DFT results

Compound  Case  Functional  Remark  WBI of the Si–B bond to the leaving group  Intrinsic atomic orbital (IAO) charge on the Si center [e]  Leaving B atom charge (IAO) [e]
the fourth transition state in the aqueous oxidation of the Si-B bond of SiH2(OH)-BH3⁻ (a cluster model of boron-doped silicon) by H2SO5  3 further explicit waters, etchant at 1 mol/L, its parts already together, multistep oxidation; at this point: B-O forms, Si-B breaks, O-O breaks and 2 H transfers  ωB97M-V/SMD//B3LYP-D4  probably too high, as this functional overestimates saddles with a long O-O bond  0.18  1.30  -0.36
first transition state in the aqueous oxidation of the Si-B bond of SiH2(OH)-BH3⁻ (a cluster model of boron-doped silicon) by H2SO5  3 further explicit waters, etchant at 1 mol/L, its parts already together, multistep oxidation; at this point: H transfer  ωB97M-V/SMD//B3LYP-D4  -  1  0.97  -0.58